| compound | space group | theory | result | experiment |
|---|---|---|---|---|
| erbium oxysulfide | P3̄m1, trigonal | DFT (r2SCAN) | mass density 8.39 g/cc | density 8.16 g/cm³ (X-ray) |
| AuOsTa₂ | P4/nmm, tetragonal | DFT (r2SCAN) | mass density 18.41 g/cc; energy above the lowest-energy combination of other phases 60 meV/atom; cohesive energy per atom 7.03 eV atom⁻¹; D(EF) 0.65 per eV per atom | - |
| Ba₂SiSe₄ | Pnma, orthorhombic | r²SCAN+rVV10 | mass density 4.97 g/cc; energy above the lowest-energy combination of other phases 22 meV/atom; cohesive energy per atom 4.56 eV atom⁻¹ | Ba2SiSe4 (monoclinic, P21/m): density 4.9 g/cm³ (calculated from X-ray cell) |
| TaOI₂ | C2/m, monoclinic | r²SCAN+rVV10 | mass density 6.97 g/cc; energy above the lowest-energy combination of other phases -15 meV/atom; cohesive energy per atom 5.00 eV atom⁻¹ | - |
| ZnP₂O₆N₂H₆ | P3̄, trigonal | r²SCAN+D4 | mass density 2.91 g/cc; energy above the lowest-energy combination of other phases 32 meV/atom | - |
| KCu2AsSe4 | I-42m | r²SCAN+rVV10 | mass density 4.85 g/cc; energy above the lowest-energy combination of other phases 87 meV/atom; cohesive energy per atom 3.25 eV atom⁻¹ | - |
| Mg7Zn2As2Te6 | P-4m2 | r²SCAN+rVV10 | mass density 4.03 g/cc; energy above the lowest-energy combination of other phases 48 meV/atom; cohesive energy per atom 2.99 eV atom⁻¹ | - |
| platinum ditelluride | R3̄m, rhombohedral | r²SCAN+rVV10 | mass density 9.19 g/cc; energy above the lowest-energy combination of other phases 26 meV/atom; cohesive energy per atom 4.11 eV atom⁻¹; D(EF) 0.24 per eV per atom | PtTe2 (CdI2 type, P-3m1): density 9.8 g/cm³ (single crystal, slightly Pt-deficient, trace S, hydrostatic weighing) |
| Ti₄SiB₇ | Cmcm, orthorhombic | DFT (PBEsol) | mass density 4.54 g/cc; energy above the lowest-energy combination of other phases 41 meV/atom; D(EF) 0.18 per eV per atom | - |
| Mg3N2 | C2/m | DFT (r2SCAN) | mass density 2.71 g/cc; cohesive energy per atom 3.76 eV atom⁻¹ | Mg3N2 (Ia-3): density 2.712 g/cm³ (298 K), cohesive energy 439.58 kcal/mol (0 K) |
| TaGdCe₂Rb₈S₁₂ | C2, monoclinic | r²SCAN+rVV10 | mass density 4.05 g/cc; energy above the lowest-energy combination of other phases 74 meV/atom; cohesive energy per atom 4.39 eV atom⁻¹ | - |
| LiLu15Ti7WO40 | P1 | r²SCANh | mass density 7.06 g/cc | - |
| CoZr₃CsAs₂S₂ | R3̄m, rhombohedral | DFT (r2SCAN) | mass density 5.90 g/cc; energy above the lowest-energy combination of other phases 43 meV/atom; cohesive energy per atom 5.14 eV atom⁻¹ | - |
| MgLi₃Cs₄SbTe₃ | C2/m, monoclinic | r²SCAN+rVV10 | mass density 4.26 g/cc; cohesive energy per atom 2.79 eV atom⁻¹ | - |
| TlBiMoO5 | P-1 | DFT (r2SCAN) | mass density 6.62 g/cc; energy above the lowest-energy combination of other phases 91 meV/atom; cohesive energy per atom 4.65 eV atom⁻¹ | - |
| TiAl₆Zn₄MgO₁₆ | R3̄m, rhombohedral | DFT (r2SCAN) | mass density 4.58 g/cc; cohesive energy per atom 5.66 eV atom⁻¹ | - |
| AlReSi | P4/nmm, tetragonal | DFT (r2SCAN) | mass density 9.89 g/cc; energy above the lowest-energy combination of other phases -126 meV/atom; cohesive energy per atom 5.79 eV atom⁻¹ | - |
| Bi₂MoWTi₄ | P4/mmm, tetragonal | DFT (r2SCAN) | mass density 10.22 g/cc; energy above the lowest-energy combination of other phases 154 meV/atom; cohesive energy per atom 4.67 eV atom⁻¹; D(EF) 0.78 per eV per atom | - |
| Sc₆Cs₂S₉ | P3̄1m, trigonal | DFT (r2SCAN) | mass density 3.35 g/cc; energy above the lowest-energy combination of other phases 5 meV/atom; cohesive energy per atom 5.17 eV atom⁻¹; D(EF) 0.30 per eV per atom | - |
| Nb₇NiS₁₆ | P2/m, monoclinic | r²SCAN+rVV10 | mass density 4.42 g/cc; energy above the lowest-energy combination of other phases 36 meV/atom; cohesive energy per atom 5.34 eV atom⁻¹ | - |
| BiNb₂Zr | P4/nmm, tetragonal | DFT (r2SCAN) | mass density 8.83 g/cc; energy above the lowest-energy combination of other phases 163 meV/atom; cohesive energy per atom 5.29 eV atom⁻¹; D(EF) 0.94 per eV per atom | - |
| AgInOF2 | Pnma | r²SCAN+rVV10 | mass density 6.80 g/cc; energy above the lowest-energy combination of other phases 75 meV/atom; cohesive energy per atom 3.92 eV atom⁻¹ | - |
| PbCu6MnW8O32 | P1 | r²SCAN+U | mass density 7.80 g/cc | - |
| Sr₄GeO₃ | Cmcm, orthorhombic | DFT (r2SCAN) | mass density 4.84 g/cc; energy above the lowest-energy combination of other phases 68 meV/atom; cohesive energy per atom 4.79 eV atom⁻¹; D(EF) 0.08 per eV per atom | - |
| SnV16S24 | P-1 | DFT (PBEsol) | mass density 4.34 g/cc; energy above the lowest-energy combination of other phases 56 meV/atom; D(EF) 0.59 per eV per atom | - |
| NiRhBi4 | P21/c | r²SCAN+rVV10 | mass density 11.45 g/cc; energy above the lowest-energy combination of other phases 17 meV/atom; cohesive energy per atom 3.59 eV atom⁻¹; D(EF) 0.38 per eV per atom | - |
| PbGa₂Pt₆Mg₃ | I4/mmm, tetragonal | DFT (r2SCAN) | mass density 13.08 g/cc; energy above the lowest-energy combination of other phases 26 meV/atom; cohesive energy per atom 4.71 eV atom⁻¹; D(EF) 0.20 per eV per atom | - |
| HgGe7V16O48 | P-1 | r²SCAN+U | mass density 5.07 g/cc; energy above the lowest-energy combination of other phases 73 meV/atom | - |
| Mg6SiO8 | Fm-3m | DFT (r2SCAN) | mass density 3.50 g/cc; energy above the lowest-energy combination of other phases 45 meV/atom; cohesive energy per atom 5.49 eV atom⁻¹ | - |
| Mn₂HfN | P4/nmm, tetragonal | DFT (r2SCAN) | mass density 9.73 g/cc; energy above the lowest-energy combination of other phases 50 meV/atom; cohesive energy per atom 5.34 eV atom⁻¹; D(EF) 0.49 per eV per atom | - |
| NaInS2 | R-3m | r²SCAN+rVV10 | mass density 4.06 g/cc; energy above the lowest-energy combination of other phases -81 meV/atom; cohesive energy per atom 3.60 eV atom⁻¹ | - |
| Ba31O30(OH)Br | C2 | DFT (r2SCAN) | mass density 5.84 g/cc; energy above the lowest-energy combination of other phases 26 meV/atom; cohesive energy per atom 5.12 eV atom⁻¹ | - |